According to r2SCAN+SOC, hexagonal CaAg5 [No. 191] has a density of states within about 0.2 eV of the Fermi level of 0.373 states/eV per atom.
At the HSE12s level, tetragonal Zr2CuAl [No. 139] shows a density of states within about 0.2 eV of the Fermi level of 0.484 states/eV per atom and a mean Fermi velocity of 3.906 10⁵ m/s.
According to DFT-PBEsol, tetragonal Pd5AgS [No. 123] (remark: doubtful) has a density of states within about 0.2 eV of the Fermi level of 0.530 states/eV per atom.
According to rev-vdW-DF2, GaSe [Fm-3m] has a density of states within about 0.2 eV of the Fermi level of 0.430 states/eV per atom, a mean Fermi velocity of 9.548 10⁵ m/s and an energy relative to the R-3m structure of 162.3 meV/atom.
At the LDA (VWN) level, orthorhombic Ti2CuAl3 [No. 65] shows a density of states within about 0.2 eV of the Fermi level of 0.560 states/eV per atom.
At the DFT (LDA) level, Ti2V [Cmcm] shows a density of states within about 0.2 eV of the Fermi level of 1.439 states/eV per atom.
According to MS2, tetragonal LaSnC [No. 129] has a density of states within about 0.2 eV of the Fermi level of 0.607 states/eV per atom.
At the hybrid DFT (HSE06) level, SrIrGe2 [R-3m] (+2.25% biaxial strain in the (0001) plane) shows a density of states within about 0.2 eV of the Fermi level of 0.569 states/eV per atom, a mean Fermi velocity of 4.409 10⁵ m/s, an energy relative to the unstrained cell of 13.88 meV/atom and a mean in-plane stress, positive in tension of 4.482 GPa.
At the r2SCAN+D3(BJ) level, cubic Si4C3Ge [No. 215] (+3% (001) biaxial strain) (remark: doubtful: the k-mesh, or the interpolation on it, may be too coarse) shows a density of states within about 0.2 eV of the Fermi level of 0.102 states/eV per atom.
According to hybrid DFT (HSE06), hexagonal Sc2O [No. 186] has a density of states within about 0.2 eV of the Fermi level of 0.673 states/eV per atom.
According to DFT (r2SCAN), cubic Ca3AlN [No. 221] has a density of states within about 0.2 eV of the Fermi level of 0.635 states/eV per atom, a Drude plasma energy (mean over directions) of 3.733 eV and a resistivity times mean free path, ρλ (mean over directions) of 16.44 10⁻¹⁶ Ω m².
According to DFT (LDA), tetragonal MnRh2Al3 [No. 123] (-0.75% (001) biaxial strain) has a density of states within about 0.2 eV of the Fermi level of 0.493 states/eV per atom, a spin polarisation near the Fermi level of -65.39 %, a largest spin moment on one atom of 1.460 μB, an energy relative to the unstrained cell of 1.719 meV/atom and a mean in-plane stress, positive in tension of -2.704 GPa.
According to optB86b-vdW, CaLiAs [I4/mmm] has a density of states within about 0.2 eV of the Fermi level of 0.187 states/eV per atom.
According to DFT-PBEsol, cubic CrPdNi4 [No. 216] (remark: not the ground state) has a density of states within about 0.2 eV of the Fermi level of 1.948 states/eV per atom, a spin polarisation near the Fermi level of 53.48 %, a shear modulus (Hill average) of 89.22 GPa, a Young's modulus (Hill average) of 231.1 GPa, an elastic constant C11 of 289.1 GPa and an elastic constant C12 of 137.6 GPa.
At the optB88-vdW level, monoclinic Cu2HgSnSTe3 [No. 8] (under 4.5 GPa) shows a density of states within about 0.2 eV of the Fermi level of 0.064 states/eV per atom.
At the optPBE-vdW level, rhombohedral AuIn2Ag2Sb [No. 166] shows a density of states within about 0.2 eV of the Fermi level of 0.402 states/eV per atom.
According to r2SCAN+SOC, W3Mo3Rh2 [P-4m2] (remark: doubtful) has a density of states within about 0.2 eV of the Fermi level of 1.033 states/eV per atom.
At the LAK level, β-MoB [Cmcm] (+0.5% biaxial strain in the (010) plane) shows a density of states within about 0.2 eV of the Fermi level of 0.425 states/eV per atom, a mean Fermi velocity of 6.000 10⁵ m/s, an energy relative to the unstrained cell of 0.824 meV/atom and a mean in-plane stress, positive in tension of 2.650 GPa.
According to hybrid DFT (HSE06), Sr2O5I [C2] has a density of states within about 0.2 eV of the Fermi level of 0.355 states/eV per atom.
According to rVV10, HfWS2Se2 [C2/m] has a density of states within about 0.2 eV of the Fermi level of 0.587 states/eV per atom, a shear modulus (Hill average) of 26.82 GPa, a Young's modulus (Hill average) of 66.26 GPa and a Poisson's ratio (Hill average) of 0.235.
According to optB88-vdW, tetragonal SrPtZn [No. 129] has a density of states within about 0.2 eV of the Fermi level of 0.320 states/eV per atom.
According to BLYP, cubic MgTiPtCu [No. 216] has a density of states within about 0.2 eV of the Fermi level of 0.828 states/eV per atom and a mean Fermi velocity of 3.102 10⁵ m/s.
At the BLYP level, orthorhombic ordered Zr0.25Hf0.75C [No. 65] (cell parameters taken from ZrTa3C4) shows a density of states within about 0.2 eV of the Fermi level of 0.135 states/eV per atom.
According to DFT (LDA), hexagonal iron monoboride (FeB) [No. 187] has a density of states within about 0.2 eV of the Fermi level of 0.421 states/eV per atom and a mean Fermi velocity of 3.772 10⁵ m/s.